When monoclinic Ga$_7$P$_6$As [No. 8] is calculated with PET-MAD-S 1.6 (machine-learned potential), the Debye temperature from elastic wave velocities is 401.7 K. When monoclinic Sn$_2$Ge$_3$Si$_7$ [No. 8] is calculated with PET-MAD-S 1.6 (machine-learned potential), the Debye temperature from elastic wave velocities is 384.2 K. We ran r²SCAN on trigonal calcium magnesium nitride (CaMg$_2$N$_2$) [No. 164] and found that its Debye temperature from elastic wave velocities is 741.3 K. When ScGaAlN3 [I4mm] is calculated with GGA-PBE, the Debye temperature from elastic wave velocities is 811.7 K. When monoclinic ordered InP$_{0.5}$As$_{0.5}$ [No. 8] is calculated with PET-OMat-S+D3(BJ) (machine-learned potential), the Debye temperature from elastic wave velocities is 257.9 K. We ran GGA-PBE on Ni [Fm-3m] and found that its Debye temperature from elastic wave velocities is 482.7 K. Measurements on Ni (Fm-3m) find a Debye temperature of 390 K (bulk value). We ran GGA-PBEsol on tetragonal ordered MgSe$_{0.25}$Te$_{0.75}$ [No. 115] and found that its Debye temperature from elastic wave velocities is 193.5 K. We ran r²SCAN on tetragonal ordered Nb$_{0.5}$Ta$_{0.5}$Si [No. 123] (using the HfTaSi$_2$ cell parameters) and found that its Debye temperature from elastic wave velocities is 373.5 K. We ran GFN1-xTB (tight binding) on monoclinic Al$_6$PAs$_5$ [No. 8] and found that its Debye temperature from elastic wave velocities is 339.3 K. When Ga3AlP3Sb [Amm2] is calculated with GFN1-xTB (tight binding), the Debye temperature from elastic wave velocities is 335.3 K. We ran PBE+D3(BJ) on tetragonal Cd$_6$S$_5$Se [No. 115] and found that its Debye temperature from elastic wave velocities is 201.0 K. We ran GGA-PBEsol on trigonal HfZrCN [No. 156] and found that its Debye temperature from elastic wave velocities is 568.3 K.